DFT results

According to optB88-vdW on rev-vdW-DF2 geometries, an ordered monolayer of the carboxylic acid C11H5F17O2 (R-COOH → RCOO* + H*, R = 1H,1H,2H,2H-perfluorodecyl, H* on a surface anion) on adsorbate-free monoclinic HfO₂(1̄11) surface (3.44 × 10¹⁴ molecules/cm², 3 per cell) (remark: this kind of calculation missed its lab check; such changes were mostly too negative) has a coating-induced work function change Δφ from the vacuum level shift under flat-band conditions of -0.47 eV. At the r2SCAN+rVV10 on rev-vdW-DF2 geometries level, an ordered monolayer of the thiol C11H22S (R-SH → RS* + ½ H2, R = undec-10-enyl) on bare (110)-oriented tungsten surface (3.54 × 10¹⁴ molecules/cm², 1 per cell) (remark: this kind of calculation missed its lab check; such changes were mostly too negative) shows a WF shift vs. uncoated substrate of -1.65 eV. At the optB88-vdW on rev-vdW-DF2 geometries level, an ordered monolayer of the thiol C10H5F17S (R-SH → RS* + ½ H2, R = 1H,1H,2H,2H-perfluorodecyl) on bare Ta(110) (3.26 molecules per nm², 1 per cell) (remark: this kind of calculation missed its lab check; such changes were mostly too negative; noisy by about 0.05 eV) shows a WF shift vs. uncoated substrate of -0.09 eV. At the optB88-vdW on rev-vdW-DF2 geometries level, an ordered monolayer of the carboxylic acid C11H5F17O2 (R-COOH → RCOO* + H*, R = 1H,1H,2H,2H-perfluorodecyl, H* on a surface anion) on adsorbate-free monoclinic ZrO₂(1̄11) surface (3.38 × 10¹⁴ molecules/cm², 3 per cell) (remark: this kind of calculation missed its lab check; such changes were mostly too negative) shows a coating-induced work function change Δφ from the vacuum level shift under flat-band conditions of -0.16 eV. At the BEEF-vdW on rev-vdW-DF2 geometries level, an ordered monolayer of the thiol C12H26S (R-SH → RS* + H*, R = dodecyl, H* on a surface anion) on bare α-Al₂O₃(0001) slab (2.56 × 10¹⁴ molecules/cm², 1 per cell) (remark: this kind of calculation missed its lab check; such changes were mostly too negative) shows a coating-induced work function change Δφ from the vacuum level shift under flat-band conditions of 1.08 eV. According to optB88-vdW on rev-vdW-DF2 geometries, an ordered monolayer of the sulfonic acid C4H10O3S (R-SO3H → RSO3* + ½ H2, R = butyl) on bare (111)-oriented copper surface (4.55 × 10¹⁴ molecules/cm², 1 per cell) (remark: this kind of calculation missed its lab check; such changes were mostly too negative; noisy by about 0.05 eV) has a WF shift vs. uncoated substrate of -0.09 eV. At the optB88-vdW on rev-vdW-DF2 geometries level, an ordered monolayer of the carboxylic acid C13H26O2 (R-COOH → RCOO* + ½ H2, R = dodecyl) on bare (111)-oriented gold surface (5.49 × 10¹⁴ molecules/cm², 2 per cell) (remark: this kind of calculation missed its lab check; such changes were mostly too negative; noisy by about 0.05 eV; without the herringbone reconstruction) shows a WF shift vs. uncoated substrate of -0.96 eV. According to optB88-vdW on rev-vdW-DF2 geometries, an ordered monolayer of the thiol C12H26S (R-SH → RS* + H*, R = dodecyl, H* on a surface anion) on bare rutile TiO2(110) (2.61 × 10¹⁴ molecules/cm², 1 per cell) (remark: this kind of calculation missed its lab check; sensitive to the slab's thickness; such changes were mostly too negative) has a coating-induced work function change Δφ from the vacuum level shift under flat-band conditions of -0.75 eV. At the r2SCAN+rVV10 on rev-vdW-DF2 geometries level, an ordered monolayer of the thiol C11H24OS (R-SH → RS* + ½ H2, R = 11-hydroxyundecyl) on bare (0001)-oriented cobalt surface (3.81 × 10¹⁴ molecules/cm², 1 per cell) (remark: this kind of calculation missed its lab check; such changes were mostly too negative) shows a WF shift vs. uncoated substrate of -2.80 eV. At the optB88-vdW on rev-vdW-DF2 geometries level, an ordered monolayer of the phosphonic acid C8H19O3P (R-PO(OH)2 → RPO3H* + ½ H2, R = octyl) on bare (0001)-oriented ruthenium surface (4.54 × 10¹⁴ molecules/cm², 2 per cell) (remark: this kind of calculation missed its lab check; such changes were mostly too negative; noisy by about 0.05 eV) shows a WF shift vs. uncoated substrate of -2.67 eV. At the r2SCAN+rVV10 on rev-vdW-DF2 geometries level, an ordered monolayer of the thiol C4H10S (R-SH → RS* + ½ H2, R = butyl) on bare (111)-oriented rhodium surface (5.36 × 10¹⁴ molecules/cm², 1 per cell) (remark: this kind of calculation missed its lab check; such changes were mostly too negative) shows a WF shift vs. uncoated substrate of -1.92 eV. According to BEEF-vdW on rev-vdW-DF2 geometries, an ordered monolayer of the phosphonic acid C12H11O3P (R-PO(OH)2 → RPO3H* + ½ H2, R = biphenyl-4-yl) on bare TiN(100) (3.74 molecules per nm², 1 per cell) (remark: this kind of calculation missed its lab check; such changes were mostly too negative) has a WF shift vs. uncoated substrate of 0.28 eV. According to r2SCAN+rVV10 on rev-vdW-DF2 geometries, an ordered monolayer of the aminosilane C22H49NSi (O-H* + R-SiMe2(NMe2) → O-SiMe2R* + HNMe2, R = octadecyl) on (101) surface of α-cristobalite SiO₂ with a single-silanol density of 4.9 nm⁻² (2.45 × 10¹⁴ molecules/cm², 2 per cell) (remark: this kind of calculation missed its lab check; such changes were mostly too negative) has a coating-induced work function change Δφ from the vacuum level shift under flat-band conditions of -0.63 eV. According to r2SCAN+rVV10 on rev-vdW-DF2 geometries, an ordered monolayer of the phosphonic acid C4H11O3P (R-PO(OH)2 → RPO3H* + ½ H2, R = butyl) on bare (111)-oriented silver surface (3.97 × 10¹⁴ molecules/cm², 2 per cell) (remark: this kind of calculation missed its lab check; such changes were mostly too negative) has a WF shift vs. uncoated substrate of -0.54 eV. According to optB88-vdW on rev-vdW-DF2 geometries, an ordered monolayer of the thiol C11H24S (R-SH → RS* + ½ H2, R = undecyl) on bare (111)-oriented platinum surface (4.28 × 10¹⁴ molecules/cm², 2 per cell) (remark: this kind of calculation missed its lab check; such changes were mostly too negative; noisy by about 0.05 eV) has a WF shift vs. uncoated substrate of -2.25 eV. At the rev-vdW-DF2 level, an ordered monolayer of the phosphonic acid C12H11O3P (R-PO(OH)2 → RPO3H* + H*, R = biphenyl-4-yl, H* on a surface anion) on pristine Cu₂O(111) (3.23 × 10¹⁴ molecules/cm², 1 per cell) (remark: this kind of calculation missed its lab check; such changes were mostly too negative; a non-stoichiometric surface may be more stable; includes a rearrangement of the surface) shows a coating-induced work function change Δφ from the vacuum level shift under flat-band conditions of -0.91 eV. At the rev-vdW-DF2 level, an ordered monolayer of the thiol C11H24OS (R-SH → RS* + ½ H2, R = 11-hydroxyundecyl) on bare (110)-oriented molybdenum surface (3.58 × 10¹⁴ molecules/cm², 1 per cell) (remark: this kind of calculation missed its lab check; such changes were mostly too negative) shows a WF shift vs. uncoated substrate of -1.37 eV. According to rev-vdW-DF2, an ordered monolayer of the silanetriol C11H26O4Si (O-H* + R-Si(OH)3 → O-Si(OH)2R* + H2O, R = 11-hydroxyundecyl) on β-phase Si₃N₄(0001) (areal densities: OH 6.0 nm⁻², NH 6.0 nm⁻²) (2 × 10¹⁴ molecules/cm², 1 per cell) (remark: this kind of calculation missed its lab check; such changes were mostly too negative; the silanes aren't cross-linked) has a coating-induced work function change Δφ from the vacuum level shift under flat-band conditions of -0.80 eV. According to r2SCAN+rVV10 on rev-vdW-DF2 geometries, an ordered monolayer of the alkene C14H28 (Si-H* + R-CH=CH2 → Si-CH2CH2R*, R = dodecyl) on (111)-oriented silicon passivated with one hydrogen atom on each topmost atom (5.21 × 10¹⁴ molecules/cm², 2 per cell) (remark: this kind of calculation missed its lab check; such changes were mostly too negative) has a coating-induced work function change Δφ from the vacuum level shift under flat-band conditions of -0.92 eV.